Simulation summary

YScN2 (yttrium scandium nitride) [#123], +2% axial strain in the [110] direction by DFT (PBEsol) -> a-axis length 3.342 Å, cell length c 4.657 Å, ρ 5.169 g/cm³, average nearest-neighbor distance 2.329 Å, minimum first-shell distance around Y 2.329 Å, longest Y bond length in the first coordination shell 2.391 Å
Sn3SiGe4 [Cm], -0.5% biaxial strain in the (001) plane by DFT (PBE) -> a-axis length 15.68 Å, lattice constant b 4.272 Å, cell length c 7.413 Å, ρ 5.064 g/cm³, average nearest-neighbor distance 2.540 Å, minimum first-shell distance around Sn 2.601 Å
tellurium [#221], external pressure of 4.5 GPa by DFT (PBEsol) -> a-axis length 3.083 Å, ρ 7.227 g/cm³, average nearest-neighbor distance 3.083 Å, minimum first-shell distance around Te 3.083 Å, longest Te bond length in the first coordination shell 3.084 Å, relative volume variation -6.312 %; vs experiment: Te (rhombic) at ambient pressure: density 6.24 g/cm³ (293 K)
Cs2LiGaH4F2 [#12] by DFT (PBEsol) -> a-axis length 10.62 Å, lattice constant b 6.020 Å, cell length c 4.957 Å, ρ 4.031 g/cm³, average nearest-neighbor distance 2.047 Å, conventional unit cell angle β 90.86 degrees
FeZnPBr [#6], (100) in-plane biaxial strain of +1.6% by DFT (PBE) -> a-axis length 6.874 Å, lattice constant b 3.506 Å, cell length c 7.245 Å, ρ 5.058 g/cm³, average nearest-neighbor distance 2.454 Å, minimum first-shell distance around P 2.298 Å
LiVNCl [P-6m2] by PBE+D3(BJ) -> a-axis length 2.935 Å, cell length c 12.12 Å, ρ 3.942 g/cm³, average nearest-neighbor distance 2.136 Å
CdZnSeTe [#156] by DFT (PBE) -> a-axis length 4.349 Å, cell length c 7.248 Å, ρ 5.375 g/cm³, average nearest-neighbor distance 2.637 Å
TaTiRu2Rh2Co2 [Pmmm], -1.2% biaxial strain in the (001) plane by DFT (PBEsol) -> a-axis length 3.645 Å, lattice constant b 3.736 Å, cell length c 7.639 Å, ρ 12.05 g/cm³, average nearest-neighbor distance 2.610 Å, minimum first-shell distance around Ta 2.610 Å
Mo4RuCo [R-3m], at 3 GPa by DFT (PBEsol) -> a-axis length 3.656 Å, cell length c 24.39 Å, ρ 9.595 g/cm³, average nearest-neighbor distance 2.458 Å, minimum first-shell distance around Mo 2.408 Å, longest Mo bond length in the first coordination shell 3.135 Å
ferrous chloride [#166] by rev-vdW-DF2 -> a-axis length 3.471 Å, cell length c 17.54 Å, ρ 3.451 g/cm³, average nearest-neighbor distance 2.449 Å, minimum first-shell distance around Fe 2.449 Å, longest Fe bond length in the first coordination shell 2.449 Å; vs experiment: a = 3.593, c = 17.58 Å (lawrencite, rhombohedral), density 3.16 g/cm³ (lawrencite, specific gravity)
Li2MgSnGe2 [R3m] by DFT (PBE) -> a-axis length 4.500 Å, cell length c 22.06 Å, ρ 3.890 g/cm³, average nearest-neighbor distance 2.679 Å, minimum first-shell distance around Sn 2.679 Å, longest Sn bond length in the first coordination shell 3.325 Å
HfZrVN3 (hafnium zirconium vanadium nitride) [#156], (0001) in-plane biaxial strain of -0.8% by r2SCAN meta-GGA (remark: doubtful) -> a-axis length 3.130 Å, cell length c 7.568 Å, ρ 9.379 g/cm³, average nearest-neighbor distance 2.174 Å, minimum first-shell distance around Zr 2.230 Å, longest Zr bond length in the first coordination shell 2.300 Å
Al3Ga3N4As2 [#38], external pressure of 20 GPa by DFT (PBEsol) -> a-axis length 3.960 Å, lattice constant b 2.988 Å, cell length c 25.52 Å, ρ 5.455 g/cm³, average nearest-neighbor distance 1.955 Å, minimum first-shell distance around As 2.323 Å
Na6SbBi [P-6m2], -1% uniaxial strain along [0001] by DFT (PBEsol) -> a-axis length 5.362 Å, cell length c 9.436 Å, ρ 3.313 g/cm³, average nearest-neighbor distance 3.106 Å, minimum first-shell distance around Bi 3.096 Å, longest Bi bond length in the first coordination shell 3.485 Å
TaWS4 (tantalum tungsten sulfide), freestanding sheet, in-plane uniaxial ε = -1.5%, ⊥ shortest lattice translation by DFT (PBEsol) -> a-axis length 3.244 Å, lattice constant b 5.529 Å, average nearest-neighbor distance 2.409 Å, vertical distance between the top and bottom atoms 3.132 Å, minimum first-shell distance around Ta 2.434 Å, longest Ta bond length in the first coordination shell 2.443 Å
HfZr2Ti3N6 (hafnium zirconium titanium nitride) [#8] by r2SCAN meta-GGA -> a-axis length 16.15 Å, lattice constant b 3.126 Å, cell length c 5.429 Å, ρ 7.572 g/cm³, average nearest-neighbor distance 2.172 Å, conventional unit cell angle β 109.6 degrees
Al3As2Sb [#156], +1.5% axial strain in the [0001] direction by DFT (PBEsol) -> a-axis length 4.118 Å, cell length c 10.29 Å, ρ 3.874 g/cm³, average nearest-neighbor distance 2.506 Å, minimum first-shell distance around As 2.480 Å, longest As bond length in the first coordination shell 2.507 Å
Au2GeCO [Amm2] by DFT (PBEsol) (remark: doubtful) -> a-axis length 10.96 Å, lattice constant b 2.576 Å, cell length c 10.11 Å
RbCuTe (rubidium copper telluride) [#129], (001) in-plane biaxial strain of +1% by DFT (PBE) -> a-axis length 4.769 Å, cell length c 8.066 Å, ρ 5.007 g/cm³, average nearest-neighbor distance 3.031 Å, minimum first-shell distance around Cu 2.764 Å, longest Cu bond length in the first coordination shell 2.764 Å
PtAl [R-3m] by DFT (PBEsol) -> a-axis length 2.895 Å, cell length c 12.12 Å, ρ 12.57 g/cm³, average nearest-neighbor distance 2.622 Å; vs experiment: PtAl (P213): density 12.8 g/cm³ (X-ray)
MnO [R-3m] by DFT (PBEsol) -> a-axis length 3.147 Å, cell length c 7.284 Å, ρ 5.658 g/cm³, average nearest-neighbor distance 2.185 Å; vs experiment: a = 4.45 Å (NaCl type, rhombohedrally distorted); MnO (manganosite, Fm-3m): density 5.364 g/cm³ (printed as specific gravity)
In2GaAlSb4 (indium gallium aluminum antimonide) [#25], (001) in-plane biaxial strain of +1% by DFT (PBEsol) -> a-axis length 4.520 Å, lattice constant b 9.041 Å, cell length c 6.257 Å, ρ 5.282 g/cm³, average nearest-neighbor distance 2.716 Å, minimum first-shell distance around In 2.808 Å
CsGeI2Br [#47] by DFT (PBE) -> a-axis length 4.478 Å, lattice constant b 5.546 Å, cell length c 8.190 Å, ρ 4.403 g/cm³, average nearest-neighbor distance 3.154 Å
zinc tin phosphide [#115] by DFT (PBE) -> a-axis length 4.043 Å, cell length c 5.679 Å, ρ 4.401 g/cm³, average nearest-neighbor distance 2.434 Å; vs experiment: ZnSnP2 (chalcopyrite, I-42d): density 4.52 g/cm³ (298 K, X-ray)